Crystal & System & Method & Remark & Result \\
\hline
germanium & substitutional sulfur next to the vacancy, at the measured lattice, charge 0 & r²SCAN & such values missed their lab check; the ground state's spin is unsure; one k-point can split like atoms by about 0.3 eV & Ge 2p E$_{B}$(defective) − E$_{B}$(pristine), initial state only, 2-atom average for the highest-valued of 3 kinds of site at 4.1 Å from the defect centre 0.10 eV; initial-state chemical shift of the germanium 2p binding energy for one atom 4.2 Å from the centre of the defect, referenced to the perfect lattice -0.14 eV; initial-state chemical shift of the germanium 2p binding energy for one atom 5.0 Å from the centre of the defect, referenced to the perfect lattice -0.34 eV; initial-state chemical shift of the germanium 2p binding energy for one atom 5.9 Å from the centre of the defect, referenced to the perfect lattice -0.21 eV \\
zinc blende SiGe & antimony on the silicon site next to interstitial oxygen, an ordered alloy, charge -1 & r²SCAN & such values missed their lab check; one k-point can split like atoms by about 0.3 eV & initial-state chemical shift of the germanium 2p binding energy for one atom 5.5 Å from the centre of the defect, referenced to the perfect lattice -0.33 eV; initial-state chemical shift of the silicon 2p binding energy for one atom 5.7 Å from the centre of the defect, referenced to the perfect lattice -0.32 eV \\